Simulation summary

InAu2SnBi in C2/m, no. 12 / MACE-MPA-0 (machine-learned potential) / lowest optical phonon at the zone centre (negative if imaginary): 24.91 cm⁻¹
Sr2RuAlO6 in Fm-3m, no. 225 / r²SCAN (remark: not the ground state) / volume: 11 Å³ per atom
Ta4CoNi in Cmme, no. 67 / EAM (force field) / volume: 16 Å³ per atom
Y2NbVO8 in I-4m2, no. 119, (110) biaxial strain, ε∥ = +1%, ε⊥ = 0 / HSE / calculated smallest direct gap: 4.989 eV / energy relative to the unstrained cell: 2.371 meV/atom / mean in-plane stress, positive in tension: 3.041 GPa
Mg4Pt2PdAu in R-3m, no. 166 / HISS / calculated band gap: 0.0 eV
AuBiTe in C2/c, no. 15, +1.6% isotropic strain within the (001) plane / rev-vdW-DF2 / calculated band gap: 0.2 eV
Ba2Au5Sb2P in P-4m2, no. 115 / rSCAN (remark: doubtful: it includes the strain energy of another functional's geometry) / formation energy: -0.5 eV per atom
TaCo in Pm-3m / r²SCAN+SOC (remark: not the ground state) / magnetic moment: 0.9 μB per atom